Calculated properties

Q: What does rVV10 give for triclinic C$_{8}$H$_{9}$NTe (space group P$\bar{1}$, #2)?
A: The conduction-band effective mass is 1.00 mₑ.

Task: estimate the PBEsol result for tetragonal PbCdF$_{4}$ (space group P4/mmm, #123).
Answer: conduction-band effective mass 0.47 mₑ

Task: estimate the r2SCAN result for orthorhombic Sr$_{2}$BiTaO$_{6}$ (space group Amm2, #38).
Answer: conduction-band effective mass 0.90 mₑ

Q: What does r2SCAN+D3(BJ) give for monoclinic C$_{2}$H$_{6}$Hg (space group P2$_{1}$/c, #14)?
A: The conduction-band effective mass is 0.84 mₑ.

Q: What does PBEsol give for tetragonal NaCu$_{2}$VS$_{4}$ (space group P$\bar{4}$2m, #111)?
A: The conduction-band effective mass is 2.74 mₑ.

Q: What does PBEsol give for ZnGa2SnO6 (space group R3)?
A: The conduction-band effective mass is 0.20 mₑ.

Q: What does r2SCAN give for monoclinic SrPbZr$_{3}$O$_{8}$ (space group Cm, #8) (remark: doubtful)?
A: The conduction-band effective mass is 1.80 mₑ.

Q: What does PBEsol give for wurtzite lithium bromide (space group P6$_{3}$mc, #186)?
A: The conduction-band effective mass is 0.39 mₑ.